Calculated properties

At the r2SCAN molecular dynamics level, one impact of a neutral 50 eV Ar atom on reorganized amorphous Si$_{3}$N$_{4}$ network with fluorine and NH present (incident 30° off normal, on a line 0.63 Å from N 1.0 Å below the top and 1.27 Å from H 0.8 Å below the top, slab at 0 K, depth measured down from the highest host atom, negative above it) (remark: one trajectory, not a mean; a learned potential made the glass) shows a ΔE$_{pot}$ at 186.8 fs of 24.06 eV and a ΔE$_{pot}$ at 307.2 fs of 17.72 eV.

At the r2SCAN molecular dynamics level, the recoil ejection of HfF(OH) from the surface of amorphous HfO2 with 6.7 OH per nm², then modified (added HF: 1.7 per nm²) (T = 0 K, supercell area 1.19 nm², one trajectory following a 10.69 eV outward normal recoil of the whole HfF(OH) species, with its Hf atom 2.06 Å deeper than the topmost atom and 4 Hf–O bonds to the surface) (remark: may be off, as the trajectory didn't conserve energy well; a learned potential made the glass) shows a ΔE$_{pot}$ at 264.75 fs of 7.52 eV and a ΔE$_{pot}$ at 343.86 fs of 8.32 eV.